Simulation summary

* amorphous In-Zn oxide (In:Zn = 2:1), Zn atom (bonded to 4 O; 2.60 Å from the defect) at interstitial H (charge -1; as a hydroxyl; nearest metals Zn at 2.4 Å, Zn at 2.6 Å, In at 2.7 Å, In at 2.8 Å and In at 2.8 Å): DFT (r2SCAN) (remark: such values missed their lab check; a learned potential made the glass; it may ionize in a larger cell; metals trap two of the electrons, and in HSE06 such forms are almost never as stable as charge +1) C_Q(⁶⁷Zn) -21.9 MHz, quadrupole asymmetry parameter η 0.44
* Mo (space group Im-3m, #229), ordered alloy with Os substituting for 1 of 16 Mo atoms, neutral Mo15Os supercell, space group Pm-3m: DFT (r2SCAN) mean a-axis lattice parameter in terms of the host cell 3.144 angstrom
* substrate-free film with 6 layers of cations cut parallel to (-201) from a theta-phase Al2O3 crystal (C2/m), hkl for a 11.8 × 2.9 × 5.6 Å cell, 2×1 in-plane cell, +4 H2O per face per 41 Å²: one-shot HSE06 on r2SCAN+rVV10 orbitals and geometries (remark: not checked against measurements; some molecules are loosely bound and turn easily; sensitive to the arrangement of H; the k-mesh can miss a band edge) mean ionization potential (IP) of the top and bottom surfaces 7.83 eV, χ (mean of both faces) 1.32 eV, calculated band gap (counting any surface states) 6.52 eV
* hydrogen-passivated germanium (110) surface outside the reaction site, reaction I* + H* → HI(g) (recombinative desorption) at two top atoms that face each other across a trough (Ge-I and Sn-H), 1.36 nm² slab cell: HSE06-D3(BJ)//r2SCAN+rVV10 (remark: not checked against measurements) reaction energy to the separated products 2.52 eV
* one Sc adatom on free-standing monolayer h-BN with a Stone-Wales defect: rev-vdW-DF2 on r2SCAN+rVV10 geometries (remark: not checked against measurements; a trap on the path costs more to leave; from below, a trap on the path costs more to leave; the highest hop lies on one face, not in the crossing) activation energy for passing through the sheet from above, starting from the landing site 3.04 eV, E_b(bottom→top) through the sheet, referenced to the landing site 0.39 eV
* hexagonal La2O3 (space group P-3m1, #164), H–vacancy complex (H_{i}–V_{O}), charge +1, at a 6-fold site of O, D3d symmetry, atom: the defect's H, with 6 La and 6 O as neighbours: DFT (r2SCAN) (remark: the H fills the vacancy) Einstein frequency along the stiffest axis (all other atoms fixed) 776 cm⁻¹, Einstein wavenumber along the intermediate principal axis (all other atoms fixed) 697 cm⁻¹, single-atom vibrational frequency in the softest direction with all other atoms frozen 692 cm⁻¹
* polar Pca2₁ HfO2 with cation-site La and anion-site H fractions of 6.25% and 3.12% respectively, zero external stress, single Hf30La2O62H2 SQS cell, lowest-lying free (unconstrained) switching path found, 32-f.u. cell: DFT (LDA) (remark: not checked against measurements) energy barrier for polarization reversal 38.9 meV per formula unit
* Cl transfer to the surface (SiHCl3* → SiHCl2* + Cl*) on the Si-terminated C54-TiSi2(111) slab with a preadsorbed Si adlayer of 8.8 atoms nm⁻², simulation cell of 1.36 nm² in the surface plane: rev-vdW-DF2 (remark: this method missed its lab check on clean surfaces' barriers) forward activation barrier from the adsorbed reactant 0.83 eV, E_a of the reverse step, with the products adsorbed apart as the reference 1.30 eV, E_TS − E(gas-phase reactant) 0.44 eV
* monoclinic HfO2 (space group P21/c, #14), Y–La complex (Y_{Hf}–La_{Hf}), charge -1, spin 1/2, about C1 symmetry, nucleus: La with 7 O at 2.24 to 2.44 Å, part of the defect, 2.3 Å from the atom with the most spin: hybrid DFT (HSE06) (remark: this charge is never the stable one; the isotropic part lacks core polarization) isotropic part of the ¹³⁹La hyperfine tensor 173 MHz, anisotropic HF constant b of ¹³⁹La (defined by A∥ = a + 2b) 53.4 MHz
* wurtzite GaN (space group P63mc), Li on Ga's site next to S on N's site, charge +1, spin 1, about Cs symmetry, nucleus: Li with 3 N at 1.88 to 2.13 Å, 1 S at 2.29 Å and 1 Ga at 2.69 Å, part of the defect, 2.12 Å from the atom with the most spin: PBEsol on HSE06 geometries ⁷Li quadrupolar coupling constant C_Q 0.26 MHz, spin-up minus spin-down electron count in the atom's Voronoi cell 0.042 electrons
* α-cristobalite SiO2(101) with 4.9 single silanols per nm², gain peak (mostly the O-H stretch of weakly hydrogen-bonded OH bonded to Si) in the infrared difference spectrum (after less before, reacting groups only, field normal to the surface, 20 cm-1 line width) of the step O-H* + Si(nPr)(OMe)3 → O-Si(OMe)3* + C3H8, 1.6 nm² cell: r2SCAN+rVV10 (remark: not checked against measurements; the product may have lower forms) per-cell gain in infrared absorption intensity, given as that of one equally tall line 8.4 km/mol
* C_O with an additional F near the a-SiO2/a-InGaZnO4 interface, model 2, depth in a-InGaZnO4 = 3.7 Å, relative to interface 1: hybrid DFT (HSE06) (remark: one site in one model; one charge is only metastable; the glass itself may hold the carrier; includes a wider rearrangement of the stack; an unsure charge correction; this method missed its lab check) thermodynamic transition level ε(+5/+3) relative to the valence band maximum of amorphous InGaZnO4 2.73 eV, thermodynamic transition level ε(+3/+1) relative to the valence band maximum of amorphous InGaZnO4 3.11 eV
* 3C-SiC (space group F-43m, #216), Ni replacing Si, 3C polytype, charge 0, spin 1, about Cs symmetry, nucleus: C with 3 Si at 1.86 to 1.87 Å and 1 Ni at 1.96 Å, 1.96 Å from the atom with the most spin, mean of 2 alike: r2SCAN on HSE06 geometries spin-up minus spin-down electron count in the atom's Voronoi cell 0.230 electrons
* rhombohedral ZnGaInO4 (space group R3m, #160), brittle cleavage parallel to the (0001) crystallographic plane, R3m with ordered cations, split across a 1.96 Å interplanar gap, one surface ending in O, the other in Ga and O: DFT (r2SCAN) broken-bond density 10.5 per nm², constrained (uniaxial-strain) modulus M normal to the plane 272 GPa
* a single In adatom on Nb(110): transition-state theory on r2SCAN+rVV10 (remark: this method missed its lab check on barriers) site-to-site jump frequency per path along the easiest direction at 25 °C 8.3e+09 s⁻¹, site-to-site jump frequency per path along the easiest direction at 100 °C 2.2e+10 s⁻¹
* fluorinated monoclinic HfO2(-111), with 18.3 F per nm², reaction HfBr* + F* + SiBr4(g) → HfBr2* + SiFBr3(g) at a top Hf atom (originally bonded to 6 F; already out on the surface, 6.3 Å from its lattice site), in a rebuilt form of the surface, 1.31 nm² cell: ωB97M-V//r2SCAN+rVV10 (remark: not checked against measurements; the surface has many rebuilt forms, and lower ones may exist; the surface is metastable, as it has a lower form) energy of reaction for ligand uptake -0.29 eV
* dissociation of adsorbed N2H4 into adsorbed NH2NH and H on O-precovered Ru(10-15) (8.9 O atoms per nm²), simulation cell of 1.35 nm² in the surface plane: rev-vdW-DF2 (remark: this method missed its lab check on clean surfaces' barriers; the layer rearranges into a higher form than its reference, and a lower one may exist; the search may have missed a lower arrangement of the layer; any barrier to entering the layer is left out) E_TS − E(gas-phase reactant) -0.83 eV
* gaseous SnF2(OH), name: difluoro(hydroxo)tin: binary-encounter-Bethe (BEB) theory on G0W0 levels//ωB97X-D3(BJ) (remark: not checked against measurements) total electron impact ionisation cross-section at 12 eV 0.0664 Å², total electron impact ionisation cross-section at 15 eV 0.428 Å², total electron impact ionisation cross-section at 20 eV 1.92 Å², total electron impact ionisation cross-section at 30 eV 4.32 Å², total electron impact ionisation cross-section at 50 eV 6.65 Å², total electron impact ionisation cross-section at 70 eV 7.49 Å²
* amorphous InZnO_x (In/Zn = 5/1), 102 O atoms, quenched structure 5, no defects: DFT (r2SCAN) (remark: not checked against measurements; a learned potential made the glass) average initial-state O 1s binding energy shift of the 6 atoms bonded to 2 In and 1 Zn, relative to the average over all O atoms -0.36 eV, average initial-state O 1s binding energy shift of the 7 atoms bonded to 2 In and 2 Zn, relative to the average over all O atoms -0.03 eV, initial-state O 1s core-electron binding energy (CEBE) relative to the mean of all O atoms, averaged across the 22 with bonds to 3 In -0.27 eV, average initial-state O 1s binding energy shift of the 28 atoms bonded to 3 In and 1 Zn, relative to the average over all O atoms 0.09 eV, initial-state O 1s core-electron binding energy (CEBE) relative to the mean of all O atoms, averaged across the 38 with bonds to 4 In 0.16 eV
* elementary step SiHCl3* → SiHCl2* + Cl* on the Si termination of CoSi2(111) at 5.4 nm⁻² Co precoverage, simulation cell of 1.12 nm² in the surface plane: r2SCAN+rVV10//rev-vdW-DF2 (remark: the same calculation in rev-vdW-DF2 missed its lab check on clean surfaces' barriers; may include the slab's own magnetism; it may split as it lands; the program warned about an electronic state; DFT didn't follow the whole path) forward activation barrier from the adsorbed reactant 0.32 eV
* a bilayer of α-In2Se3-type In2S3 (fourfold side down) on α-In2Se3-type In2S3 (fourfold side up) sliding from AcBbA BcCaB to AcBbA CaAbC stacking, at +2% biaxial strain, sites lettered from the bottom, anions in capitals: r2SCAN+rVV10 (remark: not checked against measurements; a layer's own planes slip at some shifts, so it may keep its form only by symmetry) lattice parameter fixed to that of the isolated monolayer at the same strain 3.945 angstrom, change in the electrostatic potential step (top vacuum minus bottom vacuum) -76.6 mV, 2D ferroelectric polarization (half the magnitude of the out-of-plane dipole change per area on switching) 0.339 pC/m, binding energy per area between adjacent layers 15.51 meV/Å^2, maximum lateral force per unit area during interlayer sliding 393 MPa
* clean (100) surface of TiN, Zr atom (in C6H18N3Zr; bonded to 3 N, and to N of the surface) of the adsorbed product of the step Zr(NMe2)4 → Zr(NMe2)3* + NMe2*, adsorbed at an areal density of 0.86/nm²: r2SCAN ΔSCF on r2SCAN+rVV10 geometries (remark: its lab check passed, but had no case like this; the program warned about the relaxation's electronic state; its calibration, in a metal, may not carry over; the product may have lower forms; less sure for a transition metal in a compound) Zr 3d5/2 BE (vs. E_F, one-point calibration to experiment) 180.06 eV
* amorphous GaZnO_x (Ga/Zn = 2/1), Ga atom (bonded to 4 O; 3.06 Å from the defect) at interstitial H (charge +1; as a hydroxyl; nearest metals Ga at 2.2 Å, Ga at 2.4 Å, Ga at 2.6 Å, Ga at 3.1 Å and Zn at 3.3 Å): LAK on r2SCAN geometries (remark: such values missed their lab check; a learned potential made the glass) NQCC C_Q for Ga-71 -15.3 MHz
* bare bixbyite Y2O3(111) slab, etch step *OH + *OH → *O + H2O(g) (H2O forming from OH and a neighbouring OH; once the site has reacted with 2 HBr), periodic slab with a lateral area of 1.94 nm²: r2SCAN+rVV10 (remark: not checked against measurements; a better way to the gas may need less) desorption energy E_des of the volatile product 1.42 eV